At the r2SCAN+rVV10 with HSE06 band edges level, ScN (100) covered by CaPtO3 (011) shows a valence band offset (CaPtO3 relative to ScN) of -1.74 eV and a conduction band offset (CaPtO3 relative to ScN) of 0.447 eV.
At the r2SCAN+rVV10 level, a Cu (111) contact to 1L WSe2 shows an unrelaxed separation energy per unit area of 0.802 J m-2, an out-of-plane spacing between the 2D layer and the electrode of 2.55 Å, a WF of the contact of 4.93 eV and a VL shift on addition of the two-dimensional layer of -0.810 eV.
At the a learned potential, in random cells that it relaxed and DFT didn't level, Sn1 Zn2 Zr1 (P4/mmm, No. 123) (pair: Sn Zn) shows a MLIP ordering energy (MLIP-relaxed cells, no DFT relaxation) of 36 meV/atom.
At the r2SCAN+rVV10 level, Ca3GeO (011) with a MgF2 (110) overlayer, lattice match 4 shows an interfacial work of separation of 1.17 J m-2, a shortest nearest-neighbor distance across the interface of 1.94 Å and an interface dipole potential of 0.728 eV.
According to r2SCAN+rVV10 with HSE06 band edges, R-3c IrF3(10-11) on P42/mnm MgTa2O6(100) has a valence band offset (IrF3 relative to MgTa2O6) of 2.08 eV and a conduction band offset (IrF3 relative to MgTa2O6) of 0.862 eV.
According to DFT (r2SCAN), MgTa on an a-HfO2 substrate (remark: a learned potential made the glass) has a vacuum work function of the electrode cleaved from the insulator of 3.41 eV and an unrelaxed interfacial separation energy per unit area of 1.94 J m-2.
According to r2SCAN+rVV10 with HSE06 band edges, Im-3m Nb(110) on P21/c NdCuS2(001) (remark: this method failed a lab check: a barrier's change between two metals on one substrate; 4f levels left out) has an electron Schottky barrier of 0.899 eV and a hole Schottky barrier of 1.17 eV.
According to r2SCAN+rVV10, AlP (110) with a LaH2 (110) overlayer has a shortest nearest-neighbor distance across the interface of 2.58 Å and an interface dipole potential of -2.48 eV.
According to r2SCAN+rVV10 with HSE06 band edges, a vertical W0.5Mo0.5S2/MoS2 heterostructure of monolayers (remark: this method failed a lab check: barrier for holes) has a valence band offset (MoS2 relative to W0.5Mo0.5S2) of -0.184 eV.
At the r2SCAN+rVV10 level, Fm-3m Al(100) on Fm-3m HoAs(100) shows an interfacial work of separation of 1.12 J m-2, a shortest nearest-neighbor distance across the interface of 2.55 Å and a work function difference (Al minus HoAs) of 0.216 eV.
According to r2SCAN with HSE06 band edges, EuSi2 on top of AlAs (110) (remark: this method failed a lab check: a barrier's change between two contacts on one III–V crystal; this method failed a lab check: a barrier's change between two nitrides or other such compounds on Si or Ge) has an electron Schottky barrier of 0.808 eV and a hole Schottky barrier of 1.19 eV.
At the r2SCAN+rVV10 level, Fm-3m Ag(100) on P21/c HfO2(11-1) shows a shortest nearest-neighbor distance across the interface of 2.20 Å and an interface dipole potential of 0.373 eV.
At the r2SCAN+rVV10 with HSE06 band edges level, SrTiO3 (100) covered by BaMg2As2 (0001), lattice match 2 shows a valence band offset (BaMg2As2 relative to SrTiO3) of 2.80 eV and a conduction band offset (BaMg2As2 relative to SrTiO3) of 1.04 eV.
At the r2SCAN+rVV10 level, AgAlSe2 (110) with a TaP (001) overlayer shows a shortest nearest-neighbor distance across the interface of 2.57 Å and an interface dipole potential of -0.490 eV.
At the r2SCAN+rVV10 with HSE06 band edges level, AlGaN2 (010) [wurtzite (10-10)] covered by Ba4As2O (101), lattice match 2 shows a valence band offset (Ba4As2O relative to AlGaN2) of 1.34 eV and a conduction band offset (Ba4As2O relative to AlGaN2) of -1.92 eV.
According to r2SCAN+rVV10, GaSe (0001) (P63/mmc) with a LaCd (100) overlayer, lattice match 2 (remark: this method failed a lab check: work of separation) has an interfacial work of separation of 1.97 J m-2.